Calculated properties

compound, symmetry, system, method, remark, computed E_gap [eV]
Co2GePd2Si5, P4mm, on the lattice of Co2AgPd2Si5, PBEsol, -, 0.00
La2CoHfO6, #225, -, r²SCAN, not the ground state, 0.00